{"compound": "Ca2La2TeSe3", "space_group": "R-3m", "method": "r2SCAN+rVV10", "compression modulus [GPa]": 59}
{"compound": "CsDySb2Te5", "space_group": "Pnma", "system": "temperature: 300", "method": "r2SCAN+rVV10", "maximum directional lattice thermal conductivity at 300 K from the Boltzmann transport equation with r2SCAN [W/m-K]": 0.93, "Tr(κ_L)/3 of the isotopically pure material at 300 K (BTE, r2SCAN functional) [W/m-K]": 0.59, "r2SCAN BTE 4ph share of heat-carrying phonon scattering at T = 300 K [%]": 12.0, "phonon MFP at 50% of cumulative κ_L at 300 K from the Boltzmann transport equation with r2SCAN [nm]": 12.6, "r2SCAN-BTE κ_l ∥ a at 300 K [W/m-K]": 0.42, "lattice contribution to the thermal conductivity along b at 300 K (Boltzmann transport, r2SCAN meta-GGA) [W/m-K]": 0.93}
{"compound": "CdInAlSiP4", "space_group": "Pc", "method": "HSEsol", "average volume per atom [Å3/atom]": 22}
{"compound": "Bi2O2Te (bismuth oxytelluride)", "space_group": "I4/mmm", "method": "r2SCAN meta-GGA", "electron-phonon coupling strength calculated with r2SCAN for 0.1 added electrons per atom": 0.68, "ω_log (r2SCAN, electron doping of 0.1 e/atom) [meV]": 12.3, "T_c (anisotropic, r2SCAN, 0.1 e⁻/atom doping) [K]": 4.2, "r2SCAN superconducting T_c for n-type doping of 0.1 electrons/atom [K]": 4.1}
{"compound": "CoNi", "space_group": "Pm-3m", "system": "(211) surface", "method": "r2SCAN meta-GGA", "specific surface energy [J/m^2]": 2.1}
{"compound": "Na2GeS3", "space_group": "Cmc21", "method": "HSE06 hybrid DFT", "calculated energy gap [eV]": 3.6}
{"compound": "LaCo4Sn3Sb9", "space_group": "R3", "method": "r2SCAN+rVV10", "energy relative to competing phases [meV atom⁻¹]": -12}
{"compound": "Mg5Zr2Sb4", "space_group": "P-4m2", "method": "DFT (PBEsol)", "crystal density [g/cc]": 4.95, "energy relative to competing phases [meV atom⁻¹]": 39, "D(E_F) [per eV per atom]": 0.23}